crystal; system; theory; remark; result
bilayer of SnSSe (Se-Sn-S from the bottom) on SnSSe (S-Sn-Se from the bottom) sliding from AbC AcB to AbC BaC stacking; bottom-up stacking notation, uppercase anions; rev-vdW-DF2; "not checked against measurements; sensitive to the choice of valence shells"; "interlayer cohesive energy 18.23 meV/Å²; potential energy barrier for sliding one layer over the other 21.42 meV per unit cell; sliding energy barrier per unit area 1.751 meV/Å²; ideal interlayer shear strength 407 MPa"
5-layer WSe2 stack with AbA CaC AcA CaC AcA stacking; bottom-up stacking notation, uppercase anions; optB86b-vdW; "not checked against measurements; sensitive to the choice of valence shells"; binding energy per interface between layers 25.28 meV/Å²
single-layer PtSe2 stacked on polar single-layer CuInP2Se6; cells: √3×√3 on 1×1, rotation: 30°, strained to fit: polar layer, its dipole: away from PtSe2, its contact side: without Cu; optB86b-vdW; "not checked against measurements; sensitive to the choice of valence shells"; "interlayer cohesive energy 22.34 meV/Å²; vdW gap d_vdW (atomic plane to atomic plane) 2.960 Å"
ML HfSe2/ML Al2Se3 vdW heterostructure (Al2Se3 in the polar α-In2Se3 phase); 1×1 HfSe2 on the tetrahedral side of a 1×1 polar layer strained to match, P toward HfSe2; rev-vdW-DF2; "not checked against measurements; rough, as the gap is nearly or fully closed; sensitive to the choice of valence shells"; "interlayer cohesive energy 18.70 meV/Å²; vdW gap d_vdW (atomic plane to atomic plane) 3.120 Å"
bilayer of GaSe-type GaInS2 (S-Ga-In-S from the bottom) on PtSe2 sliding from AbC AbbA to AbC BccB stacking; atomic planes listed from the bottom, A/B/C for anions, layers strained to share one in-plane unit cell; rev-vdW-DF2; "not checked against measurements; sensitive to the choice of valence shells"; "interlayer binding energy (in AbC AbbA stacking) 17.64 meV/Å²; interlayer sliding barrier for sliding away from AbC AbbA stacking 25.81 meV per unit cell; sliding barrier normalized by interface area, starting from AbC AbbA stacking 2.150 meV/Å²; sliding barrier out of AbC BccB stacking 12.43 meV per unit cell; peak interlayer shear stress (out of AbC AbbA stacking) 498 MPa"
an antiparallel bilayer of CdCl2 on GaSe sliding from AbbA BaC to AbbA CbA stacking; sites lettered from the bottom, anions in capitals, strained to a common lattice; DFT (LDA); "not checked against measurements; the LDA lacks long-range dispersion"; interlayer binding energy (in AbbA BaC stacking) 7.80 meV/Å²
bilayer of HfSSe (Se-Hf-S from the bottom) on GaSe sliding from AbbA BcA to AbbA CaB stacking; atomic planes listed from the bottom, A/B/C for anions, layers strained to share one in-plane unit cell; DFT (LDA); "not checked against measurements; the LDA lacks long-range dispersion"; interlayer binding energy (in AbbA BcA stacking) 11.14 meV/Å²
WS2 (6 layers) in stacking configuration AbA→BcB→CaC→AbA→CaC→AbA; bottom-up stacking notation, uppercase anions; rev-vdW-DF2; "not checked against measurements; this method probably binds layers somewhat too strongly"; binding energy per interface between layers 22.58 meV/Å²
5-layer stack of MoS2 in AbA BcB CbC BaB AbA stacking; bottom-up stacking notation, uppercase anions; optB86b-vdW; "not checked against measurements; this method probably binds layers somewhat too strongly"; binding energy per interface between layers 25.29 meV/Å²
single-layer PtS2 stacked on polar single-layer CuInP2S6; cells: √3×√3 on 1×1, rotation: 30°, strained to fit: polar layer, its dipole: away from PtS2, its contact side: without Cu; optB86b-vdW; "not checked against measurements; this method probably binds layers somewhat too strongly"; interlayer cohesive energy 21.08 meV/Å²
bilayer of PtSSe (S-Pt-Se from the bottom) on GaS sliding from AbbA BaC to AbbA CbA stacking; atomic planes listed from the bottom, A/B/C for anions, layers strained to share one in-plane unit cell; r2SCAN+rVV10; not checked against measurements; "interlayer binding energy (in AbbA CbA stacking) 17.10 meV/Å²; barrier to slide out of AbbA CbA stacking 18.95 meV per unit cell; sliding barrier per area (out of AbbA CbA stacking) 1.697 meV/Å²; barrier for layer sliding away from the AbbA BaC registry 15.10 meV per unit cell"
a bilayer of GaSe-type Ga2SSe (Se-Ga-Ga-S from the bottom) on ZrS2 sliding from AbC AbbA to AbC BccB stacking; sites lettered from the bottom, anions in capitals, strained to a common lattice; r2SCAN+rVV10; not checked against measurements; "interlayer binding energy (in AbC AbbA stacking) 16.45 meV/Å²; interlayer sliding barrier for sliding away from AbC AbbA stacking 18.89 meV per unit cell; sliding barrier normalized by interface area, starting from AbC AbbA stacking 1.620 meV/Å²; sliding barrier out of AbC BccB stacking 7.45 meV per unit cell"
a 5-layer stack of BN in Ab Bc Cb Bc Cb stacking; sites lettered from the bottom, anions in capitals; optB86b-vdW; "not checked against measurements; this method probably binds layers somewhat too strongly"; binding energy per interface between layers 25.40 meV/Å²
4-layer GaSe with AbbA BccB CbbC BccB stacking; bottom-up stacking notation, uppercase anions; r2SCAN+rVV10; not checked against measurements; "binding energy per interface between layers 15.03 meV/Å²; electrostatic potential difference (vacuum above minus vacuum below) -19.1 mV; 2D polarization P_z (+z upward, normal to the layers) -0.169 pC/m"
bilayer of SnSSe (S-Sn-Se from the bottom) on GaSe sliding from AbbA BaC to AbbA CbA stacking; atomic planes listed from the bottom, A/B/C for anions, layers strained to share one in-plane unit cell; DFT (LDA); "not checked against measurements; the LDA lacks long-range dispersion"; interlayer binding energy (in AbbA CbA stacking) 10.78 meV/Å²
a parallel bilayer of GaS sliding from AbbA BccB to AbbA CaaC stacking; at -2% biaxial strain, sites lettered from the bottom, anions in capitals; optB86b-vdW; "not checked against measurements; this method probably binds layers somewhat too strongly"; "interlayer cohesive energy 19.42 meV/Å²; potential energy barrier for sliding one layer over the other 12.15 meV per unit cell; sliding energy barrier per unit area 1.133 meV/Å²"
two-layer stack of MgBr2 over GaSe in parallel orientation with interlayer slip from AbbA BcA to AbbA CaB; atomic planes listed from the bottom, A/B/C for anions, layers strained to share one in-plane unit cell; DFT (LDA); "not checked against measurements; the LDA lacks long-range dispersion"; interlayer binding energy (in AbbA BcA stacking) 7.63 meV/Å²
a bilayer of GaSe-type GaInTe2 (Te-Ga-In-Te from the bottom) on GaSe-type GaInTe2 (Te-In-Ga-Te from the bottom) sliding from AbbA BaaB to AbbA CbbC stacking; sites lettered from the bottom, anions in capitals; rev-vdW-DF2; "not checked against measurements; sensitive to the choice of valence shells"; "interlayer binding energy (in AbbA CbbC stacking) 16.10 meV/Å²; interlayer sliding barrier from the AbbA CbbC stacking 32.33 meV per unit cell; sliding barrier per area (out of AbbA CbbC stacking) 2.112 meV/Å²; per-cell sliding energy barrier out of AbbA BaaB stacking 17.60 meV per unit cell; peak interlayer shear stress (out of AbbA CbbC stacking) 432 MPa"
SnSSe (Se-Sn-S from the bottom) on SnSe2 bilayer sliding from AbC AbC to AbC BcA stacking; atomic planes listed from the bottom, A/B/C for anions, layers strained to share one in-plane unit cell; DFT (LDA); "not checked against measurements; the LDA lacks long-range dispersion"; AbC AbC stacking interlayer binding energy 13.13 meV/Å²
parallel bilayer of Bi2Se3 sliding from AbCaB CaBcA to AbCaB AbCaB stacking; bottom-up stacking notation, uppercase anions; DFT (LDA); "not checked against measurements; the LDA lacks long-range dispersion"; interlayer binding energy (in AbCaB CaBcA stacking) 16.89 meV/Å²
bilayer of H-WSTe (Te-W-S from the bottom) on H-WSTe (S-W-Te from the bottom) sliding from AbA BcB to AbA CaC stacking; bottom-up stacking notation, uppercase anions; optB86b-vdW; "not checked against measurements; sensitive to the choice of valence shells"; "interlayer cohesive energy 24.57 meV/Å²; potential energy barrier for sliding one layer over the other 14.62 meV per unit cell; sliding energy barrier per unit area 1.510 meV/Å²; ideal interlayer shear strength 395 MPa"
AbA CaC AbA configuration of a MoS2/WS2/MoS2 heterostack (bottom → top); atomic planes listed from the bottom, A/B/C for anions, layers strained to share one in-plane unit cell; optB86b-vdW; "not checked against measurements; this method probably binds layers somewhat too strongly"; binding energy per interface between layers 25.06 meV/Å²
ML InSe/ML Al2Te3 vdW heterostructure (Al2Te3 in the polar α-In2Se3 phase); 1×1 InSe on the tetrahedral side of a 1×1 polar layer strained to match, P toward InSe; rev-vdW-DF2; "not checked against measurements; rough, as the gap is nearly or fully closed; sensitive to the choice of valence shells"; "interlayer cohesive energy 16.63 meV/Å²; vdW gap d_vdW (atomic plane to atomic plane) 3.220 Å"
AbA BaB AbA configuration of a MoSe2/WSe2/MoSe2 heterostack (bottom → top); atomic planes listed from the bottom, A/B/C for anions, layers strained to share one in-plane unit cell; optB86b-vdW; "not checked against measurements; sensitive to the choice of valence shells"; binding energy per interface between layers 25.29 meV/Å²
InSe, 4 layers, AbbA CaaC BccB CbbC stacking order; bottom-up stacking notation, uppercase anions; rev-vdW-DF2; "not checked against measurements; sensitive to the choice of valence shells"; binding energy per interface between layers 15.74 meV/Å²